Calculated properties

Zr4CdGeC2 [P-6m2], on the lattice of Zr4ZnGeC2 / PW91 / density of states within about 0.2 eV of the Fermi level: 0.506 states/eV per atom
InGaAsBi [Pmm2] / revTPSS (remark: doubtful) / density of states within about 0.2 eV of the Fermi level: 0.091 states/eV per atom
rhombohedral Pb$_5$Sb [R32, no. 155] / SCAN / density of states within about 0.2 eV of the Fermi level: 0.460 states/eV per atom
orthorhombic TiTaN$_2$O [Fmmm, no. 69] / optB88-vdW / density of states within about 0.2 eV of the Fermi level: 0.453 states/eV per atom / spin polarisation near the Fermi level: 89.75 % / largest spin moment on one atom: 0.922 μB
In2AuGaP4 [Pmm2], -1.2% biaxial strain in the (100) plane / GGA-PBEsol / density of states within about 0.2 eV of the Fermi level: 0.364 states/eV per atom / energy relative to the unstrained cell: 2.900 meV/atom / mean in-plane stress, positive in tension: -1.540 GPa
cubic YScIr$_4$ [F$\bar{4}$3m, no. 216] / GGA-PBE / density of states within about 0.2 eV of the Fermi level: 0.620 states/eV per atom
tetragonal CaBe$_2$Ge$_2$ [P4/nmm, no. 129] / PBE+D3 / density of states within about 0.2 eV of the Fermi level: 0.134 states/eV per atom
hexagonal ScHf$_3$ [P6$_3$/mmc, no. 194], ε_[0001] = +1.6%, uniaxial / WC / density of states within about 0.2 eV of the Fermi level: 0.766 states/eV per atom